Task: estimate the r2SCAN+rVV10 result for near-interfacial V_O in an amorphous HfO<sub>2</sub>/In<sub>2</sub>O<sub>3</sub> bilayer, both layers amorphous (6.5 Å into the amorphous In2O3 from interface 2, total charge 0, reaction: the O vacancy + H2 → 2 H on its cations) (remark: one path at one site in one model; not checked against measurements).
Answer: E<sub>a</sub>,fwd 0.46 eV, backward barrier 0.75 eV and energy of the final state relative to the initial state -0.29 eV

Q: What does r2SCAN ΔSCF on r2SCAN+rVV10 geometries give for an N atom (in N2O; bonded to N, and to C of the surface; accepting an H bond from O) of reacted N2O (turned into CH3N2O (with CH3 from the slab, on Si)) on α-cristobalite SiO<sub>2</sub>(101) surface with 2.4 OSi(CH3)3 and 2.4 OH groups per nm² (coverage 0.61 per nm²) (remark: its lab check passed, but had no case like this; one of several forms of this termination; other products may be lower; less sure, as electrons probably drifted into a level that the hole pulls down)?
A: The N 1s core-electron binding energy (CEBE) from the adsorbate-free substrate's vacuum level on a scale anchored to one measured line is 405.15 eV.

Q: What does HSE06 on r2SCAN+rVV10 geometries give for a free-standing (112) slab of tetragonal (P42/nmc) HfO<sub>2</sub> with 8 cation layers (indexed on a 3.6 × 3.6 × 5.2 Å cell, bare) (remark: this method missed its lab check; it may have no barrier to the lower form; only metastable; the k-mesh can miss a band edge)?
A: The ionization energy from the bulk VBM at the surface with the higher vacuum level is 6.92 eV and the ionization energy from the bulk VBM at the surface with the lower vacuum level is 6.89 eV.

Task: estimate the harmonic transition-state theory on rev-vdW-DF2 result for the reaction AlH3Br* + TaBr4* → TaHBr4* + AlH2Br* on Al-terminated Al3Ta(110) (remark: this method missed its lab check on barriers).
Answer: log10 of the forward rate constant in site⁻¹ s⁻¹ at 200 °C and unit coverages 2.9, log10 of the forward rate constant in site⁻¹ s⁻¹ at 300 °C and unit coverages 4.7, log10 of the forward rate constant in site⁻¹ s⁻¹ at 400 °C and unit coverages 6.0 and lg(k<sub>rev</sub>/s⁻¹) at 300 °C, site-normalised, unit coverages 6.0

Q: What does r2SCAN ΔSCF give for a Ti atom (bonded to 4 N at 2.07 to 2.13 Å and 1 O at 2.19 Å; bonded to the added N; in the electrode's outer plane that the polarization points away from) at N on O's site (1.4 Å outside the electrode's outer plane that the polarization points away from) in a stack of orthorhombic Hf<sub>0.5</sub>Zr<sub>0.5</sub>O<sub>2</sub> thin film between (111)-oriented TiN electrodes (remark: atoms' shifts narrowly missed their lab check; one small model of the interface; the stack's own moments are left out)?
A: The ΔE<sub>B</sub>(Ti 2p) relative to the same atom in the defect-free system is 0.00 eV.

Q: What does ωB97M-V/SMD//B3LYP-D4 give for the fourth transition state in the aqueous cleavage of the Si-O bond of SiF3-OGe(OH)3 (a cluster model of SiGe's oxide) by OH⁻ (3 further explicit waters, etchant at 1 mol/L, associative path; at this point: Si-O breaks) (remark: the vibrations don't confirm a saddle)?
A: The Wiberg bond index of the Si–O bond to the leaving group is 0.26, the intrinsic atomic orbital partial charge on the central silicon atom is 1.94 e and the IAO-derived partial atomic charge on the O being displaced is -0.81 e.

Q: What does r2SCAN with half a core hole give for an O atom (neighbours Zn at 1.92 Å (which has 4 O), Ga at 1.99 Å (5 O), In at 2.05 Å (4 O), Zn at 2.14 Å (5 O); 1.76 Å from the defect) at an O vacancy (charge +2; the missing O was bonded to 2 In and 2 Zn; nearest metals Zn at 1.6 Å, Zn at 1.9 Å, In at 2.5 Å, In at 2.6 Å and Ga at 3.0 Å) in amorphous InGaZnO4 (cooled at 270 K/ps) (1 eV broadening, energy scale calibrated to ZnO's measured peak) (remark: such values missed their lab check; a learned potential made the glass; includes a lasting rearrangement of the glass)?
A: The O K-edge XAS peak position (5th of 5 peaks) is 546.9 eV.

Q: What does r2SCAN+rVV10//rev-vdW-DF2 give for gaseous InC4H12NO in the saturated vapor over solid In2(C2H6NO)2(Me)4 (C2H6NO has SMILES CN(C)[O-]) (molecular crystal, space group P21/c, 2 formula units per primitive cell, hypothetical packing copied from the Ga analogue) (remark: the same calculation in rev-vdW-DF2 missed its lab check on differences between like compounds; melting and decomposition are ignored; the real compound may be bridged, and far less volatile)?
A: The molar fraction at a saturation vapour pressure of 1 Torr is 8.9e-05.

Task: estimate the DFT-r2SCAN result for an unsupported 1.06-nm-thick nanosheet with (110) faces, made of AlIr (Pm-3m) (5 atomic layers, with 7.9 N atoms/nm² adsorbed in an ordered layer on the top face, 300 K, current along [001], by projection on atomic spheres) (remark: the adsorbed layer is unstable against desorbing as molecules).
Answer: ballistic conductance fraction on the N adatoms 8.0 %, ballistic conductance projected onto layer 1 from the top (Al + Ir), normalized to the total 26.7 %, ballistic conductance projected onto layer 2 from the top (Al + Ir), normalized to the total 12.2 %, ballistic conductance projected onto layer 3 from the top (Al + Ir), normalized to the total 10.3 %, ballistic conductance projected onto layer 4 from the top (Al + Ir), normalized to the total 16.0 % and ballistic conductance projected onto layer 5 from the top (Al + Ir), normalized to the total 26.8 %

Q: What does r2SCAN on HSE06 geometries give for a vacancy on the O sublattice (V<sub>O</sub>) in HfZrO<sub>4</sub> (HZO) (Pc) (polar orthorhombic phase, Hf and Zr in alternate (001) planes, charge -1, spin 1/2, on the O site with 2 Hf and 2 Zr at a mean 2.19 Å, about C1 symmetry, nucleus: O with 2 Hf at 2.11 to 2.23 Å and 2 Zr at 2.15 to 2.25 Å, 2.15 Å from the atom with the most spin)?
A: The ¹⁷O nuclear quadrupole coupling e²Qq/h is -1.51 MHz and the net unpaired spin inside the atomic Voronoi polyhedron is 0.033 electrons.

Q: What does transition-state theory on PBEsol with r2SCAN+rVV10's prefactor give for a single Mo adatom on a 1-ML pseudomorphic Au overlayer on Ru(0001) (remark: not checked against measurements; the added element's arrangement is assumed; only a scale, as the barrier is under 3 kT)?
A: The jump rate per path along the easiest diffusion direction at 25 °C is 2.7e+11 s⁻¹, the jump rate per path along the easiest diffusion direction at 100 °C is 3.7e+11 s⁻¹, the jump rate per path along the easiest diffusion direction at 250 °C is 5.3e+11 s⁻¹ and the jump rate per path along the easiest diffusion direction at 400 °C is 6.4e+11 s⁻¹.

Task: estimate the r2SCAN ΔSCF on r2SCAN+rVV10 geometries result for a surface Ir atom (bonded to 9 Ir, and to O of the adsorbate; 0.1 Å above the adsorbate-free surface's top heavy atom) beside intact adsorbed AlMe2(OiPr) on bare Ir(111) (coverage 0.98 per nm²) (remark: its lab check passed, but had no case like this; partly dissociated, with a bond stretched by over 18%).
Answer: Ir 4f7/2 core-level binding energy (CLBE, Fermi-level reference, aligned to one measured peak) 60.73 eV, binding energy offset of the iridium 4f7/2 photoemission peak from the substrate's own peak -0.08 eV, Ir 4f7/2 CLS in the initial-state approximation, relative to the substrate peak -0.11 eV and final-state contribution to the Ir 4f7/2 core-level shift relative to the substrate peak 0.03 eV

Q: What does DFT-PBEsol give for non-polar orthorhombic (Pbcn) HfO2 with La on 3.12% of the cation sites and F on 1.56% of the anion sites (stress-free, one quasi-random Hf31LaO63F cell) (remark: not checked against measurements)?
A: The shortest axis of the pseudocubic unit cell is 4.932 Å, the intermediate pseudocubic lattice parameter is 5.214 Å and the pseudocubic long-axis length is 5.723 Å.

Task: estimate the PBEsol on rescaled r2SCAN geometries (VASP) result for scandium replacing gallium at the intrinsic stacking fault on the (111) plane in GaAs (gallium arsenide) (F-43m) (charge 0, relative to its site in the bulk) (remark: not checked against measurements).
Answer: E<sub>site</sub> at d = 0.4 Å from the fault center (cation-face side, hexagonal layer) -0.123 eV and relative defect energy ΔE at a hexagonal (h) site 2.9 Å from the fault mid-plane towards the anion-polar face -0.072 eV

Q: What does PBE0-D3(BJ) on r2SCAN+rVV10 geometries give for the reaction Si-N + NH3 → Si-NH2 + H-N of one molecule with one Si-N bond in SiN:H (Si-rich, amorphous, H content 13 at.%, model Si<sub>52</sub>N<sub>56</sub>H<sub>16</sub>) (at one 1.71 Å bond picked as typical, with the attacked Si bonded to 1 H and 3 N, and the leaving N to 3 Si at angles of 115° and 118° to the bond) (remark: not checked against measurements; the glass is a bond-switching model; other bonds change too; includes a lasting rearrangement of the glass)?
A: The reactant complex energy with respect to the isolated molecule and the empty glass is 0.49 eV.

Q: What does RPBE give for a 3-atom Cu cluster on bare TaC(100) (unreacted with the surface) (remark: the same calculation in r2SCAN+rVV10 missed its lab check)?
A: The energy of the heaped or upright form less the flat-lying form is 0.26 eV.

Q: What does LAK on r2SCAN geometries give for an O atom (bonded to 1 In, 1 Ga and 1 Zn at 1.92 to 2.05 Å) in amorphous In-Ga-Zn oxide (In:Ga:Zn = 1:3:2) (defect-free, quenched sample 7) (remark: such values missed their lab check; a learned potential made the glass)?
A: The nuclear quadrupole coupling constant C_Q of ¹⁷O is -3.74 MHz.

Q: What does PBEsol on rescaled r2SCAN geometries give for an unsupported 1.21-nm-thick nanosheet with (110) faces, made of NiAl (nickel monoaluminide) (Pm-3m) (6 atomic layers, with 8.6 N atoms/nm² adsorbed in an ordered layer on the top face, 300 K, current along [1-10]) (remark: not checked against measurements)?
A: The Sharvin conductance per width G<sub>Sh</sub>/W at a Fermi-level offset of -0.2 eV is 8.44 G₀/nm, the Sharvin conductance per width G<sub>Sh</sub>/W at a Fermi-level offset of -0.1 eV is 8.10 G₀/nm, the Sharvin conductance per width G<sub>Sh</sub>/W at a Fermi-level offset of +0.1 eV is 8.21 G₀/nm and the Sharvin conductance per width G<sub>Sh</sub>/W at a Fermi-level offset of +0.2 eV is 7.22 G₀/nm.

Q: What does r2SCAN+rVV10//rev-vdW-DF2 give for solid C24H54O3Si3 (SMILES CC(C)(C)[Si]1(C(C)(C)C)O[Si](C(C)(C)C)(C(C)(C)C)O[Si](C(C)(C)C)(C(C)(C)C)O1) (molecular crystal, space group R-3c, 2 formula units per primitive cell) (remark: the same calculation in rev-vdW-DF2 missed its lab check on differences between like compounds)?
A: The static energy of sublimation ΔE<sub>sub</sub>, phonons and molecular vibrations excluded is 158.5 kJ/mol and the heat of sublimation at 298 K (approximated as static energy − 2RT) is 153.5 kJ/mol.

Task: estimate the B3LYP-D4/C-PCM with no outer waters result for the Ni(P<sub>2</sub>O<sub>7</sub>)(H<sub>2</sub>O)<sub>4</sub>²⁻ ion in water solution (octahedral, triplet, ligand bound by 2 phosphoryl O; ligand, in any protonation state: pyrophosphate).
Answer: O–H bond length of the H with the most positive partial charge 0.971 Å, vibrational zero-point energy 341.1 kJ/mol and co-ordination number of the nickel centre 6

Q: What does DFT-r2SCAN give for Al at the Σ11 (332)[1-10] symmetric tilt grain boundary in bcc Mo (substituting for Mo 0.7 Å from the boundary plane, one solute atom per 0.93 nm²) (remark: this method missed its lab check)?
A: The solute binding energy relative to a substitutional site in bulk Mo, negative if bound is -0.19 eV.

Q: What does r2SCAN+rVV10 give for one triplet O2 molecule in Si<sub>32</sub>P<sub>4</sub>O<sub>74</sub> supercell representing PSG with Si/P = 8 (at one cell's lowest site, centred 2.73 Å from the nearest atom of the undisturbed glass, closest contact O to O 2.78 Å, at rest) (remark: the glass is a bond-switching model; the search can miss sites where the gas takes an electron or reacts)?
A: The net molecular charge (Bader) is -0.02 e, the spin moment on the molecule normalized to the free-molecule value is 0.99, the length of the intramolecular bond (r<sub>intra</sub>) is 1.222 Å, the maximum atomic displacement of the glass is 0.09 Å and the glass deformation energy E<sub>def</sub> is 0.01 eV.

Task: estimate the PBEsol ΔSCF on r2SCAN+rVV10 geometries result for a surface Ru atom (bonded to 6 Al and 4 Ru, and to C of the adsorbate; 0.1 Å above the adsorbate-free surface's top heavy atom; one of 2 alike) beside intact adsorbed RuCp2 on clean (110)-oriented RuAl surface (coverage 1.00 per nm²) (remark: its lab check passed, but had no case like this; its calibration, in a metal, may not carry over; at best metastable, as a reacted form is lower).
Answer: Ru 3d5/2 core-level binding energy (CLBE, Fermi-level reference, aligned to one measured peak) 278.68 eV

Q: What does PBE0-D3(BJ)//ωB97X-D3(BJ) give for the gas-phase reaction SiCl(CH3)3 + Si(CH3)(OSiH3)3 → Si(CH3)4 + SiCl(OSiH3)3 (second reactant: a molecular model of a methyl; surface modeled: a low-k organosilicate) (remark: not checked against measurements)?
A: The ΔH of reaction at 298 K is 23.1 kJ/mol.

Task: estimate the r2SCAN+rVV10//PBE0-D3(BJ) result for the gas-phase reaction SiH2Cl2 → SiHCl2 + H (remark: not checked against measurements).
Answer: molar reaction enthalpy at 298 K 362.3 kJ/mol

Task: estimate the HSE06-D3(BJ)//r2SCAN+rVV10 result for the reaction GaCl2* + F* + HCl(g) → GaCl3* + HF(g) at a top Ga atom (originally bonded to 3 F and 2 O) on fluorinated β-Ga<sub>2</sub>O<sub>3</sub> (010) surface with an F coverage of 11.6 nm⁻² (1.37 nm² cell) (remark: not checked against measurements; a state may be metastable; the surface is metastable, as it has a lower form).
Answer: reaction energy of the ligand's uptake 0.26 eV

Q: What does optB88-vdW//rev-vdW-DF2 give for I/δ-Ni<sub>2</sub>Si(100), Ni-terminated, axes b < a < c (1.05 nm² cell) (remark: not checked against measurements)?
A: The mean formation energy per adsorbate at 6.7 per nm², against I2(g) is -1.46 eV and the mean formation energy per adsorbate at 7.6 per nm², against I2(g) is -1.43 eV.

Q: What does ωB97X-D3(BJ) give for gaseous ZrCl2(OH) (name: dichloro(hydroxo)zirconium)?
A: The centre-to-ligand Zr–Cl distance is 2.353 Å, the internuclear separation R(Zr–O) is 1.900 Å, the Cl–Zr–Cl angle is 122 deg and the Cl-Zr-O bond angle is 119 deg.

Task: estimate the transition-state theory on HSE06-D3(BJ)//r2SCAN+rVV10 result for MoO2Cl2 adsorbed on a full inhibitor layer of acetic acid (bound by AcOH + OH* → C2H3O2* + H2O; 3.9 per nm²), less one molecule per cell, on amorphous Ta2O5 with 4.7 OH per nm² (1.27 nm² cell) (remark: not checked against measurements; one patch of a glass that a learned potential made; the slab has a lower form; with estimated vibrations).
Answer: E<sub>a</sub>(molecular desorption, 400 °C) in the Arrhenius rate law 1.90 eV, base-10 logarithm of the rate constant for desorption of the intact molecule in s⁻¹ at 250 °C 0.6, base-10 logarithm of the rate constant for desorption of the intact molecule in s⁻¹ at 400 °C 4.6 and base-10 logarithm of the rate constant for desorption of the intact molecule in s⁻¹ at 550 °C 7.2

Task: estimate the scalar-relativistic r2SCAN result for a pair of neutral Zn and Pb atoms in vacuum (lowest electronic state found, relative to the separate atoms) (remark: not checked against measurements).
Answer: interaction energy ΔE<sub>int</sub> at 0.8 Å 530.1 eV, interaction energy ΔE<sub>int</sub> at 0.9 Å 329.7 eV and interaction energy ΔE<sub>int</sub> at 1 Å 208.3 eV

Task: estimate the DFT-HSE06 result for Pd<sub>5</sub>MgP (P4/mmm) (remark: not checked against measurements).
Answer: total Fermi surface area, summed over both spins 16.1 Å⁻², average Fermi velocity 7.75 ×10⁵ m/s and electronic density of states at the Fermi energy, N(E<sub>F</sub>) 0.209 states/(eV atom)

Q: What does DFT-HSE06 give for a near-interface O vacancy in SiO<sub>2</sub>/Si<sub>3</sub>N<sub>4</sub> (5.1 Å into the amorphous SiO2 from interface 1, at a site bonded to 2 Si) (remark: one site in one model; includes a wider rearrangement of the stack; not converged with the cell's size; this method missed its lab check; includes rebonding)?
A: The mass-weighted atomic displacement on charge capture or emission, ΔQ (+2/0) is 19.8 amu^½ Å.